Calculated properties

ZrNbMoCu [F-43m] / MACE-MPA-0 (machine-learned potential) / longitudinal acoustic velocity (polycrystalline average) 5.011 km s⁻¹ / transverse acoustic velocity v_T in polycrystalline form 2.264 km s⁻¹ / Debye temperature derived from elastic moduli 296.3 K
Mn2RhB2 [#65] / GGA-PBEsol / longitudinal acoustic velocity (polycrystalline average) 7.289 km s⁻¹ / transverse acoustic velocity v_T in polycrystalline form 4.061 km s⁻¹ / Debye temperature derived from elastic moduli 640.1 K
NaSrCdBi [#216] / SevenNet-0 (machine-learned potential) / longitudinal acoustic velocity (polycrystalline average) 2.279 km s⁻¹ / transverse acoustic velocity v_T in polycrystalline form 0.803 km s⁻¹ / Debye temperature derived from elastic moduli 86.04 K
Sc3GaO [Pm-3m] / SevenNet-l3i5 (machine-learned potential) / longitudinal acoustic velocity (polycrystalline average) 5.556 km s⁻¹ / transverse acoustic velocity v_T in polycrystalline form 3.419 km s⁻¹ / Debye temperature derived from elastic moduli 442.1 K
Pt6AgSb [#225] / PET-OMat-S (machine-learned potential) / longitudinal acoustic velocity (polycrystalline average) 3.668 km s⁻¹ / transverse acoustic velocity v_T in polycrystalline form 1.438 km s⁻¹ / Debye temperature derived from elastic moduli 191.0 K
ordered In0.25Ga0.25Al0.5P0.5Sb0.5 [#6] / LDA / longitudinal acoustic velocity (polycrystalline average) 4.991 km s⁻¹ / transverse acoustic velocity v_T in polycrystalline form 2.783 km s⁻¹ / Debye temperature derived from elastic moduli 315.5 K
ordered In0.5Ga0.25Al0.25Sb [#38] / GGA-PBEsol / longitudinal acoustic velocity (polycrystalline average) 3.844 km s⁻¹ / transverse acoustic velocity v_T in polycrystalline form 2.118 km s⁻¹ / Debye temperature derived from elastic moduli 222.1 K
Zr3Si3N8 [#166] / GGA-PBEsol / longitudinal acoustic velocity (polycrystalline average) 8.141 km s⁻¹ / transverse acoustic velocity v_T in polycrystalline form 4.005 km s⁻¹ / Debye temperature derived from elastic moduli 605.3 K
ordered Cs0.5Rb0.5Mg0.75Cd0.25P [#42] / GGA-PBEsol / longitudinal acoustic velocity (polycrystalline average) 3.518 km s⁻¹ / transverse acoustic velocity v_T in polycrystalline form 2.144 km s⁻¹ / Debye temperature derived from elastic moduli 233.9 K
TaW3Rh2 [#65] / GGA-PBEsol / longitudinal acoustic velocity (polycrystalline average) 4.754 km s⁻¹ / transverse acoustic velocity v_T in polycrystalline form 1.966 km s⁻¹ / Debye temperature derived from elastic moduli 267.1 K
Pb2CdSeS2 [C2/c] / GGA-PBEsol (remark: doubtful: it relaxed to a cell whose proportions differ from the given one's by over 8%) / longitudinal acoustic velocity (polycrystalline average) 3.581 km s⁻¹ / transverse acoustic velocity v_T in polycrystalline form 1.872 km s⁻¹ / Debye temperature derived from elastic moduli 214.3 K
Zr3Mg [Pmmm] / GGA-PBEsol / longitudinal acoustic velocity (polycrystalline average) 4.660 km s⁻¹ / transverse acoustic velocity v_T in polycrystalline form 2.461 km s⁻¹ / Debye temperature derived from elastic moduli 293.0 K
Y3AlC [#221] / GGA-PBEsol / longitudinal acoustic velocity (polycrystalline average) 6.169 km s⁻¹ / transverse acoustic velocity v_T in polycrystalline form 3.826 km s⁻¹ / Debye temperature derived from elastic moduli 443.9 K
YCu3Ga2 [#65] / GGA-PBEsol / longitudinal acoustic velocity (polycrystalline average) 5.103 km s⁻¹ / transverse acoustic velocity v_T in polycrystalline form 2.818 km s⁻¹ / Debye temperature derived from elastic moduli 377.5 K
ordered Ga0.5Al0.5BN2 [#38] / GGA-PBEsol / longitudinal acoustic velocity (polycrystalline average) 10.70 km s⁻¹ / transverse acoustic velocity v_T in polycrystalline form 6.363 km s⁻¹ / Debye temperature derived from elastic moduli 1039 K
V5Ge [Cmmm] / GGA-PBEsol / longitudinal acoustic velocity (polycrystalline average) 6.459 km s⁻¹ / transverse acoustic velocity v_T in polycrystalline form 3.153 km s⁻¹ / Debye temperature derived from elastic moduli 448.1 K